DFT results

At the DFT (r2SCAN) level, the (001) surface of PdNiSn4 (P21/c) (10.2 Å film) shows a nearest-neighbor distance averaged over all atoms of 2.661 angstrom, a separation of the film's two opposite outermost atomic planes of 8.820 angstrom and a min. internuclear distance of 2.578 angstrom.
At the DFT (r2SCAN) level, Pt3Cu4 (R3) shows a unit-cell edge length a of 7.018 angstrom and a cell parameter along the c axis of 6.564 angstrom.
At the DFT-PBEsol level, Zn5PtLa6 (Cmmm, #65) shows a frequency of the lowest Γ-point optical mode (negative values denote imaginary frequencies) of 23.61 1/cm.
According to rMS-RPBEl, AgAu4 (C2/m, #12) has a computed E_gap of 0.00 eV.
According to DFT (r2SCAN), the Pb2AlZr5(1 0 1) surface (I4/mcm, #140) (7.4 Å thick) has a nearest-neighbor distance averaged over all atoms of 2.885 angstrom, a separation of the film's two opposite outermost atomic planes of 6.341 angstrom and a min. internuclear distance of 2.781 angstrom.
According to hybrid DFT (HSE06), the Co2Sc2Si(0 1 0) surface (C2/c, #15) (10.0 Å thick) has a computed E_gap of 0.00 eV.
According to SevenNet-l3i5 (machine-learned potential), the IrFeYSi2(1 0 0) surface (I-4m2, #119) (8.0 Å thick) has an E_surf of 1.72 J/m2.
According to hybrid DFT (HSE06), the Al3GaP2Sb2(0 1 0) surface (Cm, #8) (8.2 Å thick) has an electron affinity χ of 4.00 eV.
According to hybrid DFT (HSE06), a neutral V_{Br} center in BaClBr (Pnma, #62) (24-atom host supercell, chemical potentials taken from the elemental phases) has a formation energy E_f of 4.25 eV.
According to DFT (r2SCAN), a Pb_{Sr} center (10-fold site) in SrRuO3 (monostrontium ruthenate) (C222_1, #20) (site fraction 1/8) has a density of states N(E) averaged over approximately EF ± 0.4 eV of 0.572 states/eV per atom.
According to DFT (r2SCAN), a neutral Ti_{Sn} center in SnTi2Mg (P4/mmm, #123) (supercell of 32 atoms) has a density of states N(E) averaged over approximately EF ± 0.4 eV of 0.992 states/eV per atom.
At the r2SCAN+rVV10 level, a Ta_{Hf} center in Al3Pd4Hf (R-3m, #166) (site fraction 1/4) shows a density of states N(E) averaged over approximately EF ± 0.4 eV of 0.432 states/eV per atom.
According to DFT-PBEsol, a neutral V_{W} center in RhWNb6 (Pm-3, #200) (32-atom host supercell, chemical potentials taken from the elemental phases) has a formation energy E_f of 2.89 eV.
At the DFT (r2SCAN) level, a neutral V_{Pd} center (site 7 of 7) in Pd13Pt3 (Amm2, #38) (32-atom simulation cell, Pt-rich chemical potentials) shows a formation energy E_f of 1.11 eV.
At the DFT (r2SCAN) level, Sc2MgB6 (P6/mmm, #191) shows a cell volume per atom of 9.9 Å^3/atom.
At the hybrid DFT (HSE06) level, AgPt3Mo4 (Cmm2, #35) shows a density of states N(E) averaged over approximately EF ± 0.4 eV of 0.496 states/eV per atom.
At the MACE-MPA-0 (machine-learned potential) level, La3Ru2Cu4 (C2/m) shows a ΔHf of -0.13 eV atom⁻¹.
At the HISS level, the Al4CuNi2(10-11) surface (R-3m, #166) (10.4 Å thick) shows a density of states N(E) averaged over approximately EF ± 0.2 eV of 0.322 states/eV per atom.
According to hybrid DFT (HSE06), Zn substituting for Ga in Au5Ga2Ge2 (C2/m) (1 in 6) has a substitution energy E_sub of -0.08 eV.
According to DFT-PBEsol, the (001) surface of LaCoAl (P21/c) (10.1 Å film) has a computed E_gap of 0.00 eV.
According to hybrid DFT (HSE06), a Mn_{Mg} center in Sc3MgS (Pm-3m, #221) (site fraction 1/8) (remark: doubtful) has a substitution energy E_sub of 0.34 eV.
According to DFT-PBEsol, Rh2NiAl3 (P4/mmm) has a bulk modulus of 198 GPa.
At the DFT (r2SCAN) level, a neutral V_{Mg} center (next to 1 Se and 3 Te) in Zn3Mg2Se4Te (R3m, #160) (supercell of 40 atoms) shows a mean outward relaxation of the nearest neighbours around the defect of -0.231 angstrom and a maximum host-atom displacement of 0.269 angstrom.
At the HISS level, Sn2Sc8Se3S3 (C2/m, #12) shows a density of states N(E) averaged over approximately EF ± 0.4 eV of 0.326 states/eV per atom and an alloy formation enthalpy from the Cmmm parent compounds Sc4SnSe3 and Sc4SnS3 of 14.19 meV atom⁻¹.
At the hybrid DFT (HSE06) level, the GaCdCuS3(0 1 0) surface (Cm, #8) (3.8 Å thick) shows an electron affinity χ of 3.24 eV.
According to DFT (LDA), a Te_{Se} center (site 6 of 7) in Sn3GeSSe7 (Cm, #8) (site fraction 1/21) has a computed HOMO-LUMO energy gap ΔEHL of 0.113 eV.
At the DFT-PBEsol level, FePt4Pd (P4/mmm) shows a S-wave velocity of the polycrystalline material of 2.112 km/s and a Debye temperature (elastic) of 290.8 K.
At the DFT-PBEsol level, a neutral B_{i} center in calcite-type iron(III) borate (R-3c, #167) (40-atom host supercell, chemical potentials taken from the elemental phases) (remark: doubtful) shows a formation energy E_f of -0.30 eV.
According to DFT-PBEsol, a neutral Nb vacancy in NbTi2Si3C6 (P3m1) (48-atom cell) has a density of states N(E) averaged over approximately EF ± 0.4 eV of 0.169 states/eV per atom.
According to WC, BiP (P2/m) has a density of states N(E) averaged over approximately EF ± 0.4 eV of 0.187 states/eV per atom.
At the hybrid DFT (HSE06) level, an As_{S} center in SnAg2MgS4 (P-42m, #111) (site fraction 1/16) shows a unit-cell edge length a of 5.663 angstrom, a cell parameter along the c axis of 6.048 angstrom, a mean dopant-site bond length (CN = 4) of 2.579 angstrom and a relative change in mean atomic volume of 0.706 %.
At the r2SCAN+rVV10 level, a neutral S_{Se} center (site 3 of 4) in PtSn2S2Se4 (P3m1, #156) (63-atom host supercell, chemical potentials taken from the elemental phases) shows a formation energy E_f of -0.06 eV.